{"compound": "Zn2SeTe", "space_group": "P3m1", "method": "AM05", "conduction-band effective mass [m_0]": 0.09}
{"compound": "ordered Si0.5Ge0.5", "space_group": "P3m1", "method": "GFN1-xTB (tight binding)", "remark": "doubtful: the gap is so narrow that the bands may be inverted", "conduction-band effective mass [m_0]": 0.24}
{"compound": "rocksalt CsBr", "method": "PBE+D3(BJ)", "conduction-band effective mass [m_0]": 0.38}
{"compound": "ZrHfCd2O6", "space_group": "I4/m", "method": "DFT-PBE", "conduction-band effective mass [m_0]": 0.28}
{"compound": "NaLaZr2O6", "space_group": "P4/mmm", "method": "DFT (LDA)", "conduction-band effective mass [m_0]": 0.60}
{"compound": "ZrOS", "space_group": "F-43m", "method": "DFT-PBEsol", "conduction-band effective mass [m_0]": 0.44}
{"compound": "NaBiTe2", "space_group": "P3m1", "method": "DFT-PBE", "remark": "doubtful", "conduction-band effective mass [m_0]": 0.86}
{"compound": "Zn2Pb3SeTe4", "space_group": "C2/m", "method": "DFT (r2SCAN)", "conduction-band effective mass [m_0]": 0.27}
{"compound": "GaIn3Sc2N6", "space_group": "Cm", "system": "+2.4% (001) biaxial strain", "method": "DFT-PBEsol", "conduction-band effective mass [m_0]": 0.16}
{"compound": "Rb5Cl3Br2", "space_group": "Immm", "system": "-0.5% biaxial strain in the (001) plane", "method": "optB88-vdW", "conduction-band effective mass [m_0]": 0.39}
{"compound": "AlGa5N6", "space_group": "Pm", "method": "DFT-PBEsol", "conduction-band effective mass [m_0]": 0.19}
{"compound": "AlGa5As6", "space_group": "P3m1", "system": "uniaxial [1-100] strain of +1.6%", "method": "DFT-PBE", "remark": "doubtful: the gap is so narrow that the bands may be inverted", "conduction-band effective mass [m_0]": 0.02}
{"compound": "Ga2BP3", "space_group": "P3m1", "method": "DFT (r2SCAN)", "conduction-band effective mass [m_0]": 0.25}
{"compound": "ZrHfGe2O8", "space_group": "C2/m", "method": "vdW-DF2", "remark": "doubtful", "conduction-band effective mass [m_0]": 1.07}
{"compound": "2H-AlN", "system": "-0.5% (10-10) biaxial strain", "method": "DFT-PBEsol", "conduction-band effective mass [m_0]": 0.29}
{"compound": "ZnCdSSe", "space_group": "P3m1", "system": "uniaxial [0001] strain of +3.6%", "method": "DFT-PBEsol", "conduction-band effective mass [m_0]": 0.08}
{"compound": "TlBr", "space_group": "F-43m", "measured": "TlBr (phase not stated): electron mass 0.525 m_e (polaron mass, at 5 K or lower, cyclotron resonance)", "method": "DFT (r2SCAN)", "conduction-band effective mass [m_0]": 0.67}
{"compound": "Ta2Zn4O9", "space_group": "P-3c1", "system": "-1% (0001) biaxial strain", "method": "DFT (LDA)", "conduction-band effective mass [m_0]": 0.55}
{"compound": "phenacite-type Ge3N4", "system": "uniaxial [0001] strain of +3%, laterally clamped", "method": "DFT-PBE", "conduction-band effective mass [m_0]": 0.19}
{"compound": "θ-Al2O3", "space_group": "C2/m", "system": "+0.8% uniaxial strain along [010]", "method": "DFT (LDA)", "conduction-band effective mass [m_0]": 0.39}
{"compound": "ZnMg2CdS3Se", "space_group": "Cm", "system": "-1.2% (001) biaxial strain", "method": "DFT (r2SCAN)", "conduction-band effective mass [m_0]": 0.22}
{"compound": "GaInSc2O6", "space_group": "P-3m1", "system": "+1.6% (0001) biaxial strain", "method": "PW91", "conduction-band effective mass [m_0]": 0.29}
{"compound": "AlGaMg3O6", "space_group": "R3m", "system": "uniaxial [0001] strain of +1.5%", "method": "r2SCAN+rVV10", "conduction-band effective mass [m_0]": 0.36}
{"compound": "ZnCd5S3Se3", "space_group": "P3m1", "method": "DFT (r2SCAN)", "conduction-band effective mass [m_0]": 0.13}
{"compound": "tetragonal ZnF2", "system": "uniaxial [001] strain of +1.5%", "method": "DFT (r2SCAN)", "conduction-band effective mass [m_0]": 0.45}
{"compound": "tetragonal ZrO2", "system": "+3.38% [110]/[001] shear strain", "method": "DFT-PBEsol", "conduction-band effective mass [m_0]": 0.77}
{"compound": "BiMgRb", "space_group": "P4/nmm", "method": "DFT (r2SCAN)", "conduction-band effective mass [m_0]": 0.10}
{"compound": "tetragonal GeO2", "system": "+2% (100) biaxial strain", "method": "DFT (r2SCAN)", "conduction-band effective mass [m_0]": 0.24}
{"compound": "WSeS", "space_group": "P-6m2", "system": "-1.2% (0001) biaxial strain", "method": "DFT (LDA)", "conduction-band effective mass [m_0]": 0.51}
{"compound": "Na2CO3", "space_group": "C2/m", "method": "revPBE+D3", "conduction-band effective mass [m_0]": 0.63}
{"compound": "ScCuNF", "space_group": "P3m1", "method": "WC", "conduction-band effective mass [m_0]": 0.56}
{"compound": "cubic perovskite PbRbI3", "method": "MS2", "conduction-band effective mass [m_0]": 0.16}